Calculated properties

* B2BaFeO6 (space group P-1, triclinic): r2SCAN+U shifted to the HSE06 gap n(0) 2.44, electronic part of the relative permittivity (εel) 5.95, birefringence Δn at long wavelengths 1.045, birefringence Δn at 589 nm 0.336, photon energy hν at the 1 per micron onset of direct absorption 1.45 eV, calculated onset energy in excess of the band gap Eg 0.13 eV
* CCsO3Tl (space group C2/m, monoclinic): r2SCAN shifted to the HSE06 gap n(0) 1.76, electronic part of the relative permittivity (εel) 3.11, refractive index at 589 nm 1.80, birefringence Δn at long wavelengths 0.115, birefringence Δn at 589 nm 0.128, Vd 25